Computed values

| Formula | Functional | Transition-state C–C bond length for the bond being broken [angstrom] | Absolute value of the transition-state imaginary frequency, frozen slab [1/cm] | Bader charge on the adsorbate in the transition state (net) [e] | ZPE difference between transition state and initial state [eV] |
|---|---|---|---|---|---|
| splitting of CHCHCCHCHCHCO* into co-products CHCHCHCCHCH* and CO* on the (100) face of rhodium | rev-vdW-DF2 | 1.75 | 383 | -0.76 | -0.05 |
| the reaction cyclo[C(CO)CCHCHCH]* → cyclo[CCCHCHCH]* + CO* on Pt(111) | rev-vdW-DF2 | 2.22 | 430 | -0.18 | -0.07 |
| elementary step cyclo[CCHCHCHCH]_ads → CHCHCHCHC_ads at the Al/Ru-terminated RuAl(110) surface | rev-vdW-DF2 | 2.09 | 196 | -1.57 | -0.12 |